With TASK, we obtain for SnPtS4 (P2/m, no. 10) a hole effective mass mh* harmonically averaged over directions of 0.902 m0. Calculations on F replacing O (next to 3 Bi) in MgBi4O8 (P-1, no. 2) (x_F = 6.25%) with HLE17 yield a cell spin magnetic moment of 1 Bohr magnetons and a largest on-site spin moment of 0.197 Bohr magnetons. With optB88-vdW, we obtain for Ir replacing Al in delafossite copper aluminum oxide (R-3m, no. 166) (1-in-7 replacement) (remark: doubtful: it includes the strain energy of another functional's geometry) a ΔE_sub of 6.75 eV. With HSE, we obtain for CsCeS2(11-20) surface (R-3m, no. 166) (4.2 Å thick) a net magnetic moment μ of 0.25 Bohr magnetons per atom.